DFT results

* amorphous HfO2 film surface with an areal OH density of 6.7/nm², reaction O-H* + Hf(NMe2)4 → O-Hf(NMe2)3* + HNMe2 (Hf(NMe2)4 = tetrakis(dimethylamido)hafnium) at a full inhibitor layer of 1-octanethiol (bound by OctSH + OH* → C8H17S* + H2O; 4.2 per nm²), less one molecule per cell,, 1.19 nm² cell: rev-vdW-DF2//r²SCAN+rVV10 (remark: not checked against measurements; an unconfirmed saddle; one patch of a glass that a learned potential made) ΔE‡ relative to the separated reactants 1.07 eV, activation barrier from the adsorbed state 1.76 eV, ΔETS = ETS(with inhibitor) − ETS(without inhibitor), best site on each surface 2.73 eV
* clean (100) surface of TiN, tricarbonyl(cycloheptatriene)molybdenum adsorbed on a full inhibitor layer of trimethoxy(propyl)silane (bound by Si(nPr)(OMe)3 → SiC5H13O2* + CH3O*; 1.7 per nm²), less one molecule per cell,, 1.78 nm² cell: optB88-vdW//r²SCAN+rVV10 (remark: not checked against measurements) E_ads of the molecule (negative = bound) -1.81 eV
* clean ruthenium (0001) surface, H2O adsorbed on a full inhibitor layer of octylphosphonic acid (bound by OctPO3H2 → PC8H18O3* + ½ H2; 5.7 per nm²), 1.57 nm² cell: transition-state theory on r²SCAN+rVV10 (remark: this method missed its lab check on layers' densities and losses; includes a rearrangement of the surface) Arrhenius E_des for intact molecular desorption at 250 °C 0.77 eV, log10 of the prefactor of molecular desorption in s⁻¹ at 250 °C 17.0, common logarithm of k_des in s⁻¹ for the molecularly adsorbed species leaving intact at 150 °C 7.8, common logarithm of k_des in s⁻¹ for the molecularly adsorbed species leaving intact at 250 °C 9.5, common logarithm of k_des in s⁻¹ for the molecularly adsorbed species leaving intact at 350 °C 10.7, common logarithm of k_des in s⁻¹ for the molecularly adsorbed species leaving intact at 450 °C 11.6
* methylated a-SiO2 (SiOCH model) with 2.8 Si-CH3 and 1.4 OH per nm², reaction [C2H3O2]* + Ru(PhEt)(Et-chd) → [C2H3O2]Ru(PhEt)* + Et-chd (Ru(PhEt)(Et-chd) = (1-ethyl-1,4-cyclohexadiene)(ethylbenzene)ruthenium) at a full inhibitor layer of acetic acid (bound by AcOH + OH* → C2H3O2* + H2O; 0.7 per nm²), 1.45 nm² cell, gas at 10 Pa: transition-state theory on r²SCAN+rVV10 (remark: not checked against measurements; crowded by its periodic images; no saddle was found; one patch of a glass that a learned potential made; the products lie above the transition state; the slab may have a lower form; with estimated vibrations) common logarithm of the net per-site reaction rate in s⁻¹ at 150 °C, competition from other reactions ignored -27.4, common logarithm of the net per-site reaction rate in s⁻¹ at 250 °C, competition from other reactions ignored -21.3, common logarithm of the net per-site reaction rate in s⁻¹ at 350 °C, competition from other reactions ignored -17.2
* clean tungsten (110) surface, reaction MoCl5 → MoCl4* + Cl* at a full inhibitor layer of aniline (bound by aniline → C6H6N* + ½ H2; 2.7 per nm²), 1.48 nm² cell, gas at 10 Pa: transition-state theory on optB88-vdW//r²SCAN+rVV10 (remark: not checked against measurements; from a constrained structure, not a true saddle; its electronic state is in doubt; other bonds change too; the inhibitors move aside, over an unknown barrier; with estimated vibrations) log10 kr (reverse reaction, kr in s⁻¹) at 400 °C 12.4
* bare Cu(110), reaction C4H9S* → C4H9* + S* at a full inhibitor layer of butanethiol (bound by BuSH → C4H9S* + ½ H2; 5.6 per nm²), 1.08 nm² cell: r²SCAN+rVV10 (remark: this method missed its lab check on layers' densities and losses; a surface atom is also pulled from its site; other bonds change too; the products may lie far above their lowest places) ΔE_rxn (adsorbed products) 0.27 eV